CrNbP (0 0 1) surface (Pnma, No. 62), Nb-terminated, with P beneath | r2SCAN | outer atoms move out from slab middle (Nb): -0.17 Å
monoclinic MnBiO₃ (0 0 1) surface (C2/c, No. 15), terminated by half a plane of O, with Mn beneath | r2SCAN | work function: 4.31 eV
GaPt₂Zr₂Sb (I4̄2d, No. 122), Pt vacancy | r²SCAN with HSE06 band edges | transition level above valence band (0/-1): 1.20 eV | transition level below conduction band (0/-1): 0.20 eV
Sr₂PtO₈H₈ (P2₁/c, No. 14), Li-for-Sr substitution | r²SCAN with HSE06 band edges (remark: further charges may be stable) | transition level above valence band (0/-1): 1.50 eV | transition level below conduction band (0/-1): 3.07 eV
SnGeTe2 (Pm), (010) surface, ending in half a plane of GeTe over SnTe | r²SCAN+rVV10 | surface energy: 0.40 J/m²
Fe1.5Rh0.5MnAl (I4mm), random alloy | r2SCAN | mixing energy: 45.6 meV/atom | interaction parameter: 0.487 eV per shared site | net spin moment: 0.00 μB/atom | density: 6.90 g/cm³ | volume above Vegard's law: 0.4 %
BaSi₇P₁₀ (P1, No. 1), Si antisite on the P site, Wyckoff position 1a at (0.92, 0.64, 0.17), chemical potentials most favourable to the defect | r²SCAN with HSE06 band edges (remark: further charges may be stable) | formation energy with Fermi level at valence band top (charge +1): 0.22 eV | formation energy with Fermi level at valence band top (charge 0): 1.20 eV | formation energy with Fermi level at valence band top (charge -1): 2.03 eV
HgRbSbSe₃ (0 1 0) surface (P2₁/c, No. 14), terminated by Rb (out of RbSe), with half a plane of Hg, Se (out of RbSe) and 2 Se beneath, from the bulk band edges | HSE06 | electron affinity: 2.29 eV
Al₂MnSi (0001) surface (P6₃/mmc, No. 194), Al-terminated, with MnSi beneath | r2SCAN | outer atoms move out from slab middle (Al): -0.10 Å
CaS₃O₁₀ (0 0 1) surface (P2₁/c, No. 14), terminated by O (out of 3 O), with O, S, O, 2 O (out of 3 O), SO, O, O, CaO₂, 2 S, CaO₂, O, O, SO, 3 O, O, S, O, O, S, O, 3 O, SO and 2 O beneath, from the bulk band edges | HSE06 | ionization potential: 10.11 eV
zinc-blende ZnS (F4̄3m, No. 216), S antisite on the Zn site | HSE06 | transition level above valence band (+2/+1): 0.31 eV | transition level below conduction band (+2/+1): 3.06 eV | transition level above valence band (+1/0): 0.64 eV | transition level below conduction band (+1/0): 2.73 eV | transition level above valence band (0/-1): 2.09 eV | transition level below conduction band (0/-1): 1.28 eV
YAgTe2 (P-421m), interstitial Te | r²SCAN+rVV10 with HSE06 band edges | zero phonon line (hole capture at charge -1): 1.12 eV | relaxation energy (hole capture at charge -1): 0.49 eV | mean phonon energy (hole capture at charge -1): 11 meV | lower bound on the Huang Rhys factor (hole capture at charge -1): 46.5 | classical barrier to nonradiative capture (hole capture at charge -1): 0.20 eV | emission peak if radiative (hole capture at charge -1): 0.63 eV